Within LAK on r2SCAN geometries, a Zn atom (bonded to 4 O; 2.09 Å from the defect) at an O vacancy with one H 3.5 Å away (charge -1; as H on metal; the missing O was bonded to 2 Ga and 1 Zn; the metals nearest to the vacant site are Ga at 1.3 Å, Ga at 1.8 Å, Zn at 2.1 Å, Ga at 3.2 Å and Ga at 3.5 Å) in amorphous gallium-zinc oxide (2:1 Ga:Zn) (remark: such values missed their lab check; a learned potential made the glass; metals trap two of the electrons) is found to have a C_Q(⁶⁷Zn) of -18.1 MHz. A B_{N} center in aluminum nitride (in the q = -2 charge state) was studied in r2SCAN + T-matrix (remark: not checked against measurements; the defect's scattering is probably a little low; a charged defect's resonance can depend on the cell's size; the change in the bonds probably reaches beyond the atoms calculated), where its lowest resonant phonon-scattering frequency, sharp or broad, from the scattering phase shifts equals 3.1 THz. Within DFT-PBEsol, a single NbOBr₂ sheet adopting the NbOI₂ crystal structure (relaxed from an initially polar configuration at a biaxial strain of -1%) (remark: not checked against measurements) is found to have a M–O chain-axis lattice parameter of 3.825 Å, a halogen-bridged-axis lattice constant of 6.896 Å, a vertical centre-to-centre distance between the highest and lowest atoms of 4.18 Å, a dimerization amplitude Δd, long minus short M–M distance across the halogen bridges of 0.941 Å, a 2D polarization (in-plane) of 64 pC/m and a mean effective charge of a metal cation over its polar off-centre shift of 10.7 e. An F atom (in F4S, which has no bond to the surface; bonded to S; one of 2 alike) of reacted SF6 (split into F4S (with no bond to the surface) and 2 × F (on Si)) on Si(100)-(2×1), with one NH2 and one H on each dimer, and every NH2 on the same side of the row (coverage 0.85 per nm²) was studied in r2SCAN ΔSCF on r2SCAN+rVV10 geometries (remark: its lab check passed, but had no case like this; other products may be lower; less sure, as electrons probably drifted into a level that the hole pulls down), where its EB(F 1s) (adsorbate-free surface E_vac = 0, calibrated to one experimental line) equals 692.41 eV. Within HSE06 on r2SCAN geometries, an H atom (neighbours Zn at 1.63 Å (which has 4 O), Zn at 1.71 Å (3 O); nearest O at 2.51 and 2.55 Å) at interstitial H (charge -1; as H on metal; nearest metals Zn at 1.6 Å, Zn at 1.7 Å, In at 2.8 Å, Zn at 2.8 Å and Zn at 3.3 Å) in amorphous indium-zinc oxide (1:2 In:Zn) (remark: such values missed their lab check, which had only other elements; a learned potential made the glass; usually not the lowest form at this charge) is found to have an electric quadrupole coupling constant C_Q of the ²H nucleus of 0.046 MHz and a quadrupolar asymmetry of 0.84. An O atom (neighbours Ga at 1.84 Å (which has 4 O), Zn at 2.00 Å (4 O), Zn at 2.05 Å (4 O), In at 2.37 Å (4 O); 2.57 Å from the defect) at an O vacancy with one H 3.0 Å away (charge -1; as H on metal; the missing O was bonded to 1 In and 2 Zn; the metals nearest to the vacant site are In at 1.5 Å, Zn at 1.7 Å, Zn at 2.6 Å, Ga at 3.1 Å and Zn at 3.1 Å) in In-Ga-Zn oxide (amorphous, 1:1:4 metal atomic ratio) was studied in DFT-r2SCAN (remark: such values missed their lab check; a learned potential made the glass; metals trap two of the electrons, and in HSE06 such forms are almost never as stable as charge +1), where its oxygen-17 quadrupolar coupling C_Q equals -2.94 MHz and its quadrupolar asymmetry equals 0.62. Within G0W0@ωB97X-D3(BJ)//ωB97X-D3(BJ), gaseous HfCp(OH)3 (name: (cyclopentadienyl)trihydroxohafnium) (remark: not checked against measurements) is found to have an electron binding energy of occupied level 1, numbered downward from the highest with degenerate levels taken together of 9.1 eV, an electron binding energy of occupied level 2, numbered downward from the highest with degenerate levels taken together of 10.7 eV, an electron binding energy of occupied level 3, numbered downward from the highest with degenerate levels taken together of 11.0 eV, an electron binding energy of occupied level 4, numbered downward from the highest with degenerate levels taken together of 11.9 eV, an electron binding energy of occupied level 5, numbered downward from the highest with degenerate levels taken together of 13.4 eV and an electron binding energy of occupied level 6, numbered downward from the highest with degenerate levels taken together of 13.5 eV. the aqueous conversion of [Sc(C2O4)2(H2O)3]⁻ (pentagonal bipyramidal, singlet, ligand bound by 4 carboxyl O) to [Sc(C2O4)2(H2O)4]⁻ (dodecahedral, singlet, ligand bound by 4 carboxyl O) (balanced by liquid water; ligand, in any protonation state: oxalate) was studied in ωB97M-V/SMD//B3LYP-D4 with no outer waters (remark: not checked against measurements), where its standard free energy change ΔG° at 25 °C equals 19.8 kJ/mol. An O atom (neighbours Zn at 1.91 Å (which has 4 O), Zn at 1.93 Å (4 O), Zn at 1.98 Å (4 O), Zn at 1.99 Å (4 O)) in amorphous In-Zn oxide (In:Zn = 1:3) (defect-free, quenched sample 7, 1 eV broadening, energy scale calibrated to ZnO's measured peak) was studied in r2SCAN with a full core hole (remark: such values missed their lab check; a learned potential made the glass), where its O K-edge XANES onset energy at σ = 0.25 Mb equals 532.47 eV, its absorption-weighted mean photon energy ⟨E⟩ at the O K edge from 528 to 548 eV equals 538.78 eV, its X-ray absorption peak energy Ep (O K edge, 1st of 3 peaks) equals 535.4 eV, its E_peak (O K-edge XAS, 2nd of 3 peaks) equals 538.0 eV and its O K-edge absorption peak energy (3rd of 3 peaks) equals 545.3 eV. H2O2 adsorbed on bare bixbyite In2O3(111) (coverage 0.56 per nm², intact) was studied in r2SCAN+rVV10 (remark: at best metastable, as a reacted form is lower in r2SCAN+rVV10), where its shortest bond from adsorbate O to surface In equals 2.36 Å, its minimum H···O distance of the O–H···O hydrogen bonds donated by the adsorbate equals 1.57 Å, its largest change in d(O–H) from the free to the adsorbed molecule equals 0.064 Å and its largest-magnitude change in O-O bond length on adsorption (signed) equals 0.006 Å. Within r2SCAN+rVV10//rev-vdW-DF2, the reaction MoCp(CO)2(NO)* + O* → Mo(CO)2(NO)* + cyclo[CH(O)CHCHCHCH]* on Mo(110) precovered with 11.4 O per nm² (lateral cell area: 1.75 nm²) (remark: the same calculation in rev-vdW-DF2 missed its lab check on clean surfaces' barriers; the layer has a lower arrangement that the search missed; the layer rearranges into a higher form than its reference, and a lower one may exist; the path's real top is probably higher; the clean surface's value is doubtful; only an estimate, as no saddle converged; the clean surface's cell may differ in width) is found to have a transition-state destabilisation relative to the clean surface, both energies referenced to the gas (positive = less stable) of 3.22 eV. Interstitial H in 3C-SiC in F-43m (net spin 1 μB at charge 0 and 0 μB at charge -1, in a metastable form at charge 0) was studied in DFT-r2SCAN (remark: one charge is never the lowest (negative U); from an extrapolated curve; such barriers missed their lab check, and real ones can be far lower), where its classical hole-capture energy barrier from the crossing of the configuration-coordinate curves, initial charge -1 equals 0.03 eV.